Formula	Case	Method	Mean molybdenum-molybdenum bond length to the surface before the kick [Å]	Mo–S bond length to the surface before the recoil [Å]	net Bader charge of the kicked molybdenum atom prior to recoil [e]	pre-recoil average Bader net charge of the molybdenum atoms bonded to it [e]	pre-recoil average Bader net charge of the sulfur atoms bonded to it [e]
initially bare Mo(100), then modified (added S: 1.3 per nm²)	recoil ejection of Mo from the surface, kick along the outward normal to the Mo atom, which has 9 Mo-Mo and 1 Mo-S bonds to the surface and lies 1.42 Å below the highest atom, 0.79 nm² cell at 0 K	r2SCAN meta-GGA	2.90	2.50	0.14	0.04	-0.93